Computed values

compound, space group, method, remark, energy of formation [eV/atom]
IrPSe, "Pmn21, no. 31", PBEsol, -, -0.65
Ba2SbZnN, "P4/mmm, no. 123", HSE06, doubtful: it includes the strain energy of another functional's geometry, -0.30